First-principles data

Compound; Space group; Method; Result
CrAu5; Amm2; DFT (r2SCAN); "occupation n_3d per Cr atom 5.0; occupied Cr 3d band center relative to the Fermi level -1.62 eV; occupation n_5d per Au atom 9.7; occupied Au 5d band center relative to the Fermi level -4.44 eV"
Zr₂SiSb₃; P4̄m2, no. 115; DFT (r2SCAN); "occupation n_5p per Sb atom 3.4; occupied Sb 5p band center relative to the Fermi level -3.13 eV"
Ga₂CaTe₄; Cccm, no. 66; r2SCAN+rVV10; "occupation n_4s per Ga atom 1.2; occupied Ga 4s band centre relative to the VBM -6.67 eV; occupation n_4p per Ga atom 1.9; occupation n_5s per Te atom 1.7; occupied Te 5s band centre relative to the VBM -10.62 eV; occupation n_5p per Te atom 4.5"
Y3Zr3CuTe2; P-62m; DFT (r2SCAN); "occupation n_4d per Y atom 2.3; occupied Y 4d band center relative to the Fermi level -1.84 eV; occupation n_4d per Zr atom 3.1; occupied Zr 4d band center relative to the Fermi level -1.28 eV; occupation n_3d per Cu atom 9.5; occupied Cu 3d band center relative to the Fermi level -3.45 eV"
PdLaP; P6̄m2, no. 187; DFT (r2SCAN); "occupation n_5d per La atom 2.0; occupied La 5d band center relative to the Fermi level -3.07 eV; occupation n_4f per La atom 0.2; occupied La 4f band center relative to the Fermi level -2.23 eV; occupation n_4d per Pd atom 9.2; occupied Pd 4d band center relative to the Fermi level -3.71 eV"
Ge₃SbTe₆; P2₁/m, no. 11; r2SCAN+rVV10; "occupation n_4s per Ge atom 1.8; occupied Ge 4s band center relative to the Fermi level -7.72 eV; occupation n_4p per Ge atom 2.3; occupation n_5s per Sb atom 1.9; occupied Sb 5s band center relative to the Fermi level -9.14 eV; occupation n_5p per Sb atom 2.9"
CaPt2GaAl; I-4m2; DFT (r2SCAN); "occupation n_3p per Al atom 2.1; occupied Al 3p band center relative to the Fermi level -4.07 eV"
In₂AcLaSe₄; P2/m, no. 10; r2SCAN+rVV10; "occupation n_5d per La atom 1.7; occupation n_4f per La atom 0.2; occupied La 4f band centre relative to the VBM -2.00 eV; occupation n_5s per In atom 1.9; occupied In 5s band centre relative to the VBM -3.28 eV; occupation n_5p per In atom 0.9"
Ba6AsP2Cl3; C2/m; r2SCAN+rVV10; "occupation n_5p per Ba atom 6.0; occupied Ba 5p band centre relative to the VBM -12.80 eV; occupation n_4s per As atom 1.8; occupied As 4s band centre relative to the VBM -8.24 eV; occupation n_4p per As atom 5.0; occupied As 4p band centre relative to the VBM -0.29 eV"
C₁₁H₁₂O₅; Cc, no. 9; r2SCAN+rVV10; "occupation n_2p per C atom 2.6; occupied C 2p band centre relative to the VBM -4.63 eV; occupation n_1s per H atom 0.7; occupied H 1s band centre relative to the VBM -4.92 eV; occupation n_2p per O atom 4.4; occupied O 2p band centre relative to the VBM -3.40 eV"
Pt₅YSi; P4/mmm, no. 123; DFT (r2SCAN); "occupation n_4d per Y atom 2.2; occupied Y 4d band center relative to the Fermi level -3.30 eV; occupation n_5d per Pt atom 9.0; occupied Pt 5d band center relative to the Fermi level -3.26 eV; occupation n_3p per Si atom 2.8; occupied Si 3p band center relative to the Fermi level -5.05 eV"
Pd₅La₃Si; Imma, no. 74; DFT (r2SCAN); "occupation n_5d per La atom 2.1; occupied La 5d band center relative to the Fermi level -2.39 eV; occupation n_4f per La atom 0.2; occupied La 4f band center relative to the Fermi level -2.27 eV; occupation n_4d per Pd atom 9.2; occupied Pd 4d band center relative to the Fermi level -3.20 eV"
AuRb₈I₄Cl₃; R3̄m, no. 166; r2SCAN+rVV10; "occupation n_4p per Rb atom 6.0; occupied Rb 4p band centre relative to the VBM -9.66 eV; occupation n_5d per Au atom 10; occupied Au 5d band centre relative to the VBM -1.07 eV; occupation n_5p per I atom 5.7; occupied I 5p band centre relative to the VBM -0.72 eV"
Ga₃CuHf₄; Pmm2, no. 25; DFT (r2SCAN); "occupation n_5d per Hf atom 3.0; occupied Hf 5d band center relative to the Fermi level -1.80 eV; occupation n_3d per Cu atom 9.6; occupied Cu 3d band center relative to the Fermi level -3.57 eV; occupation n_4s per Ga atom 1.0; occupied Ga 4s band center relative to the Fermi level -6.92 eV"
PuKGeSe₄; P2₁, no. 4; r2SCAN+rVV10; "occupation n_3p per K atom 6.0; occupied K 3p band centre relative to the VBM -13.99 eV; occupation n_6d per Pu atom 1.9; occupation n_5f per Pu atom 5.3; occupied Pu 5f band centre relative to the VBM -0.72 eV; occupation n_4s per Ge atom 1.2"
BaSr3Sn2; Pmc21; DFT (r2SCAN); "occupation n_5p per Ba atom 6.0; occupied Ba 5p band centre relative to the VBM -14.02 eV; occupation n_5s per Sn atom 1.7; occupied Sn 5s band centre relative to the VBM -6.32 eV; occupation n_5p per Sn atom 4.5; occupied Sn 5p band centre relative to the VBM -0.88 eV"